[HSE06@PBE] Zr2N2O [P1], -4.5% uniaxial strain along [001], other dimensions held: computed electronic band gap = 3.19 eV
[HSE06@PBE] Mo4SSeTe6 [Pm, No. 6]: computed electronic band gap = 0.91 eV
[hybrid DFT (HSE06)] ReO3-type tungstia, +2% biaxial strain in the (001) plane: computed electronic band gap = 1.43 eV [measured: unstrained WO3 (monoclinic I (γ-WO3), P21/c): band gap 2.79 eV (powder, sheet-like crystals, mainly {002} facets)]
[DFT-PBE] Ta4VC5 [R-3m], +1% biaxial strain in the (0001) plane: computed electronic band gap = 0.00 eV
[PBE0] ordered Zr0.5Hf0.5O2 [P-4m2, No. 115]: computed electronic band gap = 6.76 eV
[DFT (LDA)] AgInCl4 [C2/m, No. 12], on the lattice of AuInCl4: computed electronic band gap = 1.52 eV
[PBE0@PBE] SnGe2Si3N8 [C2, No. 5]: computed electronic band gap = 4.50 eV
[DFT-PBEsol] Sc2In2Al3N7 [R3m, No. 160], -3% biaxial strain in the (0001) plane: computed electronic band gap = 0.51 eV
[HSE06@PBE] CsLi3S2 [P-3m1], +2% biaxial strain in the (0001) plane, other dimensions held: computed electronic band gap = 3.55 eV
[GW (G0W0@PBEsol)] MgCdSSe [P3m1, No. 156]: computed electronic band gap = 2.82 eV
[PW91] calcium carbodiimide (CaCN2) [R-3m, No. 166], +1.5% shear strain between [0001] and [1-100]: computed electronic band gap = 3.61 eV
[PBEsol0] AsAl2BN4 [Pm, No. 6]: computed electronic band gap = 2.93 eV
[DFT-PBEsol] MoSTe [P-3m1, No. 164]: computed electronic band gap = 0.00 eV
[HSE03] SnBiSbTe4, 2D slab: computed electronic band gap = 0.87 eV
[PBEsol0] zinc chromite (ZnCr2O4) [I41/amd, No. 141]: computed electronic band gap = 4.96 eV
[rVV10] iron tribromide (FeBr3) [R-3, No. 148], +1.2% biaxial strain in the (0001) plane: computed electronic band gap = 0.42 eV